* ordered In$_{0.5}$Ga$_{0.5}$N in R3m, #160, (11$\bar{2}$0) surface, film 6.8 angstroms in thickness: HSE06@PBE ionization potential (IP) 6.2 eV
* GaTe, sheet: PBE+D3(BJ) CBM depth below vacuum 3.9 eV